Simulation summary

Formula & Symmetry & Functional & G [GPa] & Elastic modulus (E) [GPa] \\
\hline
lead technetium oxide Pb$_{15}$TcO$_{16}$ & I4mm & r2SCAN meta-GGA & 13 & 32 \\
MgPd2Pb & I4/mmm & r2SCAN meta-GGA & 26 & 71 \\
Sb1 Sn2 Te1 & R$\bar{3}$m & r²SCAN+rVV10 & 10 & 28 \\
LuPd$_7$ intermetallic & Fm$\bar{3}$m & r2SCAN meta-GGA & 51 & 139 \\
Ca1 La1 Li1 O6 W1 & Pc & r2SCAN meta-GGA & 53 & 135 \\
strontium aluminum silicide Sr$_3$Al$_{10}$Si$_2$ & I4/mmm & r2SCAN meta-GGA & 32 & 82 \\
scandium telluride ScTe & P6$_3$/mmc & r²SCAN+rVV10 & 35 & 90 \\
silver niobium oxide AgNbO$_4$ & P$\bar{1}$ & r2SCAN meta-GGA & 47 & 123 \\
indium chromium oxide In$_2$Cr$_3$O$_{12}$ & Ia$\bar{3}$d & r2SCAN meta-GGA & 23 & 58 \\
tantalum cobalt antimonide Ta$_4$Co$_5$Sb$_5$ & I$\bar{4}$ & r2SCAN meta-GGA & 88 & 224 \\
Ge1 Nb6 O16 & Cc & r2SCAN meta-GGA & 62 & 158 \\
La$_2$GaAl$_3$ intermetallic & Fmmm & r2SCAN meta-GGA & 52 & 123 \\
zirconium bismuth sulfide Zr$_5$Bi$_3$S & P6$_3$/mcm & r²SCAN+rVV10 & 52 & 136 \\
Ge4 S1 Se3 & Pm & r²SCAN+D4 & 20 & 48 \\
Zr19Te21 & P31m & r2SCAN meta-GGA & 51 & 127 \\
AcNiC2 & P4/nmm & r2SCAN meta-GGA & 33 & 92 \\